Calculated properties

Compound	Symmetry	Case	Theory	Remark	Result
gas-phase ion-pair formation e⁻ + AlMe2(iPr-amd) → AlMe2⁺ + iPr-amd⁻ + e⁻	-	iPr-amd: N,N'-diisopropylacetamidinato	PBE0-D3(BJ)//ωB97X-D3(BJ)	not checked against measurements	thermochemical threshold at 0 K 9.49 eV
Si(100)-(2×1) with every dimer capped by one OH and one H, the OH groups aligned on one side of the row	-	Si atom (in a molecule with no bond to the surface; bonded to N and 3 C; one of 2 alike) of intact adsorbed SiMe3(NHSiMe3), adsorbed at an areal density of 0.85/nm²	r2SCAN ΔSCF on r2SCAN+rVV10 geometries	not checked against measurements; the surface is metastable, as it has a lower form	core-level Si 2p3/2 binding-energy shift relative to Si bonded to N and 3 C in gaseous SiMe3(NHSiMe3) -0.81 eV; initial-state part of the Si 2p3/2 shift (relative to Si bonded to N and 3 C in gaseous SiMe3(NHSiMe3)) 0.28 eV; final-state (screening) part of the Si 2p3/2 shift (relative to Si bonded to N and 3 C in gaseous SiMe3(NHSiMe3)) -1.09 eV
K_i close to the Si(001)–Si4O5N2 boundary	-	0.3 Å into the Si from interface 2, bonded to 1 H + 2 N + 6 O at charge +1, bonded to 1 H + 2 N + 2 O + 2 Si at charge -1	r2SCAN	one site in one model; one charge is only metastable; includes a wider rearrangement of the stack; its depth differs with its charge; the same calculation in HSE06 missed its lab check	(+1/0) charge transition level above the Si VBM 2.85 eV; (+1/-1) charge transition level above the Si VBM 1.85 eV
aluminium nitride	-	Be replacing Al next to interstitial H, global-minimum configuration found for each charge state	HSE06	not checked against measurements	relaxation volume ΔV_rel of the 0 charge state 0.0 Å³; strain derivative of the formation energy in charge state 0 under tensile biaxial strain in the (001) plane 102 meV/%; formation energy change per unit tensile strain under [100] uniaxial stress, defect charge 0 36 meV/%
amorphous Ta2O5	-	reaction Ta-O + H2S → Ta-SH + H-O of one molecule with one Ta-O bond, lowest found in a search over such bonds	rev-vdW-DF2 on r2SCAN+rVV10 geometries	barely checked against measurements; a learned potential made the glass; probably about 0.2 eV too low, to judge by coupled cluster on molecules; the search is unsure in glasses with a metal; not counting bonds whose product is barely a minimum; the attacked bond doesn't fully break; a higher saddle may lie on the way	energy of the transition state with respect to the separated reactants (free molecule and glass) 0.87 eV
tantalum(IV) carbide	Fm-3m	S at a vacancy trap on the Ta sublattice, S coordinated by 5 Ta and 6 C, host C displaced from the lattice sites	r2SCAN+rVV10 on rescaled r2SCAN geometries	not checked against measurements; the small cell strains the interstitial, raising its energy	interstitial S–vacancy binding energy without zero-point correction (positive = attractive) 4.29 eV; energy released when the vacancy captures an interstitial S atom (positive if exothermic, with r²SCAN zero-point correction) 4.29 eV
initially clean amorphous Al2O3 after adsorption of 0.9 HBr/nm²	-	in-plane supercell area: 1.11 nm2	r2SCAN+rVV10	a rebuilt layer, which a real surface needn't reach; one patch of a glass that a learned potential made	average Bader charge, before surface modification, on surface O atoms that receive 1 added H -1.68 e; mean Bader charge of surface O bonded to 1 added H, after modification -1.48 e; ⟨d(O–Al)⟩ of the intact back bonds before modification for surface O bonded to 1 of the added H atoms 1.719 Å; post-modification average O–Al back-bond distance (unbroken bonds) at surface O sites with 1 added H 1.856 Å
amorphous In-Zn-O with In:Zn = 1:1	-	H atom (neighbours In at 1.93 Å (which has 5 O), In at 1.96 Å (5 O); nearest O at 2.72 and 2.72 Å) at an O vacancy holding one H (charge +1; as H on metal; the missing O was bonded to 3 In; nearest metals In at 1.9 Å, In at 2.3 Å, In at 2.6 Å, Zn at 3.3 Å and Zn at 3.3 Å)	HSE06 on r2SCAN geometries	such values missed their lab check, which had only other elements; a learned potential made the glass; includes a lasting rearrangement of the glass	C_Q(²H) 0.061 MHz; quadrupole asymmetry parameter η 0.05
SiO2(101) (α-cristobalite, 4.9 single silanols/nm²)	-	band of the skeletal bend at CH bonded to two C and Ir (mixed with the antisymmetric Ir-C stretch of CH bonded to two C and Ir; the lower in wavenumber of 2 such; one mode per cell) at the reacting site after the step O-H* + Ir(EtCp)(cod) → O-Ir(cod)* + EtCpH (cod = 1,5-cyclooctadiene), slab model with a cell area of 1.6 nm²	r2SCAN+rVV10	not checked against measurements; the product may have lower forms	IIR per cell (E ⊥ surface) 0.1 km/mol
amorphous Ga-Zn-O with Ga:Zn = 1:2	-	O atom (of a hydroxyl; neighbours Zn at 2.00 Å (which has 4 O), Zn at 2.03 Å (3 O), Zn at 2.05 Å (4 O); H at 0.998 Å; 1.0 Å from the defect) at interstitial H (charge -1; as a hydroxyl; nearest metals Zn at 2.4 Å, Zn at 2.4 Å, Zn at 2.4 Å, Zn at 2.7 Å and Ga at 2.9 Å)	r2SCAN ΔSCF	a learned potential made the glass; it may ionize in a larger cell; metals trap two of the electrons, and in HSE06 such forms are almost never as stable as charge +1; includes a lasting rearrangement of the glass; without the cell's charged background, about 0.2 eV higher per unit of positive charge	ΔEB(O 1s) with respect to the pristine-film O average 0.88 eV
hydroxylated m-ZrO2(-111) slab with 4.5 bridge-bonded OH per nm² of surface	-	C atom (in C2H6Ga; bonded to 3 H and Ga; one of 2 alike) of the adsorbed product of the step O-H* + GaMe3 → O-GaMe2* + CH4, adsorbed at an areal density of 0.75/nm²	HSE06 ΔSCF on r2SCAN+rVV10 geometries	its lab check passed, but had no case like this; the product may have lower forms	C 1s binding energy (referenced to the vacuum level of the adsorbate-free surface, calibrated to one measured line) 288.41 eV
amorphous Zr2Al2O7	-	one Ar atom	rev-vdW-DF2 on r2SCAN+rVV10 geometries	not checked against measurements; a learned potential made the glass	solution energy at the most stable site (relative to the free gas, negative if bound, median of 5 cells) 1.44 eV
amorphous In-Ga-O with In:Ga = 2:1	-	O atom (bonded to 4 In at 2.17 to 2.26 Å), quenched sample no. 7, free of defects	LAK on r2SCAN geometries	such values missed their lab check; a learned potential made the glass	oxygen-17 quadrupolar coupling C_Q -2.77 MHz
adsorbate-free Cu (111) facet	-	C atom (bonded to 3 H and C; one of 2 alike) of intact adsorbed SiH3(NEt2), adsorbed at an areal density of 1.14/nm²	r2SCAN on r2SCAN+rVV10 geometries	the hole is probably overscreened in this small cell	Bader charge on core-ionised C, counting the hole's positive charge -1.13 e; gain in QTAIM electron population of the adsorbate due to the core hole (exaggerates the charge transfer) 0.47
(100) LiF surface	-	ligand transfer F* + SiCl(CH3)3 → Cl* + SiF(CH3)3, which hands Cl to a top Li atom (originally bonded to 5 F), in-plane supercell area: 1.18 nm2	ωB97M-V//r2SCAN+rVV10	r2SCAN+rVV10 missed its lab check on barriers; the product has a lower form	max_(i<j) (Ej − Ei) along the reaction path, including desorption 1.89 eV
Si3Ge in the P-4m2 structure with 1.04% substitution of Si by Sb (3.8×10²⁰ cm⁻³)	-	chemically ordered alloy, neutral supercell dopants, site coordinated by 2 Si + 2 Ge, host r2SCAN lattice constants, mm2 site symmetry, SOC neglected	LAK on r2SCAN geometries	not checked against measurements; another form is close in energy, and other methods may prefer it	doped-to-undoped band velocity ratio at the Fermi surface, corrected for supercell band folding 0.99; unfolded-band spectral weight at kF 98 %; relative Sb weight in the band's Fermi-surface states 2.8 %; contribution of the replaced host atom to the band at the Fermi surface before doping 0.7 %
vitreous WO3	-	reaction W-O + H2S → W-SH + H-O of one molecule with one W-O bond, one site chosen for a low-lying TS, d(W–O) = 1.94 Å, ∠W–O–W = 105°, 5 O on the attacked W, 2 W on the leaving O	r2SCAN+rVV10	this method missed its lab check on reaction energies; a learned potential made the glass; other bonds change too; its cells are open ones, with large voids; the search is unsure in glasses with a metal; the attacked bond doesn't fully break; counted from a lower form of the glass	G(products) − G(reactants) at 25 °C with each gas at 1 bar -0.15 eV; G(products) − G(reactants) at 400 °C with each gas at 1 bar 0.45 eV; G(products) − G(reactants) at 900 °C with each gas at 1 bar 1.21 eV
CCCH2CH2CH(O)CO* fragmentation step giving CCCH2CH2CHO* + CO* on an Ir(100) slab	-	-	rev-vdW-DF2	not checked against measurements	surface reaction energy ΔE, each adsorbate in its own cell -1.09 eV
O-vacancy defect close to the Al2O3 (amorphous)/SnO(001) heterointerface	-	site in the amorphous Al2O3 film, 4.9 Å off interface 2, CN = 3 (Al)	HSE06+D3(BJ)	one site in one model; shallow levels aren't counted; a lower structure may be missing	stable defect charge at EF − EV = 0, with EV that of SnO 2 e; q (EF at SnO CBM) 0.00 e
an extra Mo atom in amorphous MgSiO3	-	charge +3, mean over cells' lowest sites	r2SCAN	a learned potential made the glass	Bader charge on the Mo atom 1.92 e; total magnetic moment 3 Bohr magnetons
cubic diamond (carbon)	-	Al-vacancy complex, total magnetic moment 1 μB for q = 0 and 2 μB for q = -1	HISS	such barriers missed their lab check, and real ones can be far lower	ΔEb for h⁺ capture (Marcus), initial charge state -1 1.13 eV
aqueous cleavage of the Si-O bond of SiF-O at a bridgehead of the cage Si(OSiH2O)3SiH (a cluster model of SiO2) by HF	-	1 M etchant, 3 more waters treated explicitly, associative channel	ωB97M-V/SMD//B3LYP-D4	this method missed its lab check	free energy of the pre-reaction complex with respect to the isolated reactants at 25 °C 34.1 kJ mol⁻¹; free energy of TS1 (Si–F formation with H transfer) relative to the isolated reactants at 25 °C 55.7 kJ mol⁻¹; ΔG of the first intermediate (adduct) vs. separated reactants at 25 °C 36.3 kJ mol⁻¹; G(INT2, adduct) − G(separated reactants) at 25 °C 38.2 kJ mol⁻¹; ΔG‡ for Si-O bond cleavage via TS3 measured from the separated reactants at 25 °C 39.0 kJ mol⁻¹; relative Gibbs energy of the post-reaction complex (25 °C, separated reactants as zero) 11.3 kJ mol⁻¹
8-formula-unit perovskite SrZrO3 cell containing 1 La and 1 Na in place of Sr atoms	-	lowest-energy ordering sampled, stress-free Pm structure, pseudocubic axes labeled so that a ≤ b ≤ c	r2SCAN+rVV10	not checked against measurements; includes local shifts around the defects	average Zr polar off-centering along a 0.010 Å; average polar shift of Zr in the b direction 0.000 Å; average polar displacement of Zr along c 0.025 Å
amorphous Ga-Zn-O with Ga:Zn = 5:1	-	O atom (bonded to 3 Ga; 3.20 Å from the defect) at interstitial H (charge +1; as a hydroxyl; nearest metals Ga at 2.4 Å, Ga at 2.5 Å, Ga at 2.9 Å, Ga at 3.0 Å and Ga at 3.0 Å)	r2SCAN	not checked against measurements; a learned potential made the glass; without the cell's charged background, about 0.2 eV higher per unit of positive charge; with the core hole its sign may differ	initial-state O 1s core-level shift (CLS) from the mean O binding energy in the defect-free film 0.67 eV; ΔEB(O 1s, initial state) with respect to the same site in the defect-free cell 0.74 eV
cubic Sc2O3	Ia-3	N on O's site, charge +4, C1 symmetry, local vibrational mode: the 2nd highest of 2, an asymmetric O-N-O stretch	HSE06 at r2SCAN's lattice	its lab check passed, but had no case like this	harmonic vibrational frequency 1048 cm^-1
H-covered Ge(110)	-	neutral Se atom on Ge's site, 1.36 nm² cell	r2SCAN+rVV10	this method missed its lab check; includes a rearrangement of the surface	segregation energy from the sixth atomic layer to the second atomic layer, negative if favourable -0.46 eV
shorted metal-ferroelectric-metal structure of Pca2_1 HfO2(111) with Ru(0001) as top and bottom electrodes	-	6 cation planes thick, hcp Ru strained to fit the film, abrupt single-domain model, polarization counted from cubic fluorite, with 1 O removed for each outermost cation at its top interface, polarized away from the top interface	TASK on r2SCAN+rVV10 geometries	not checked against measurements	through-thickness electric field in the film (positive along P, negative against it) 3.5 MV/cm
(100)-oriented TiN with 16.8 × 10¹⁴ chlorine atoms/cm² added to its bare surface	-	recoil ejection of TiCl3 from the surface, TiCl3 recoiling as a unit along the outward normal, bound to the surface by 3 Ti–Cl bonds, its Ti initially 1.69 Å below the uppermost atom, 0.71 nm² supercell at 0 K	r2SCAN	not checked against measurements	frozen-geometry removal energy E_rem of neutral TiCl3 2.85 eV
chlorine-passivated Si0.5Ge0.5(100)-2×1 surface (one Cl on each dimer atom)	-	surface Ge atom (bonded to Cl and 2 Ge, and to F of the adsorbate; 2.1 Å below the adsorbate-free surface's top heavy atom) beside reacted XeF2 (split into Xe (with no bond to the surface), F (on Ge and Si) and F (on Si)), adsorbed at an areal density of 0.82/nm²	r2SCAN+rVV10	one random arrangement of the alloy; other products may be lower	bond length d(Ge-Cl) 2.12 Å; lower end of the Ge–Ge bond-length range 2.42 Å; maximum bond distance r_max(Ge–Ge) 2.46 Å; substrate–adsorbate bond distance d(Ge–F) 2.02 Å
bare (110)-oriented Mo	-	band of the rock of CH3 bonded to N (the 2nd highest in wavenumber of 4 such; one mode per cell) at the reacting site before the step NMe2* + H* → HNMe2 (earlier: HNMe2 dissociates at a bond to H), slab model with a cell area of 1.1 nm²	rev-vdW-DF2	such values missed their lab check in r2SCAN+rVV10	harmonic frequency 1090 cm^-1
nickel disilicide	Fm-3m	O at a vacancy trap on the Ni sublattice	r2SCAN	not checked against measurements	common logarithm of the vacancy content per matrix atom that puts half of the O in O–vacancy complexes at 100 °C -15.5; common logarithm of the vacancy content per matrix atom that puts half of the O in O–vacancy complexes at 400 °C -8.8; common logarithm of the vacancy content per matrix atom that puts half of the O in O–vacancy complexes at 800 °C -5.8
Al(111)/wz-Al0.86B0.14N(0001)/Al(111) heterostructure under short-circuit conditions	-	thickness 8 cation planes, cation-ordered alloy (zigzag chains of the less abundant cation), fcc-Al strained in plane to the ferroelectric, atomically sharp interfaces, monodomain	PBEsol with a finer k-mesh on r2SCAN+rVV10 geometries	the same calculation in HSE06 missed its lab check; the electrode is strained by up to 5.2%; an electrode reconstructed	electron barrier height for polarization directed away from the interface 2.23 eV; electron injection barrier at the electrode to which the polarization points 2.26 eV; p-type SBH (polarization away from the interface) 2.24 eV; Φp (P pointing toward the interface) 2.20 eV